Computed values

Within harmonic transition-state theory on RPBE//rev-vdW-DF2, the reaction Ru(cod)(CO)3* → Ru(CO)3* + cod* on Ru(0001) precovered with 7.5 NH per nm² (1.59 nm² cell, cod: 1,5-cyclooctadiene) (remark: it may split as it lands; the layer has a lower arrangement that the search missed; only an estimate, as no saddle converged; may be too fast, as any rise to the separated fragments isn't counted; the reactant is unbound in this method, so this means little) is found to have a log10 of the forward rate constant in s⁻¹ (200 °C) of 4.4, a log10 of the forward rate constant in s⁻¹ (300 °C) of 6.4 and a log10 of the forward rate constant in s⁻¹ (400 °C) of 7.9.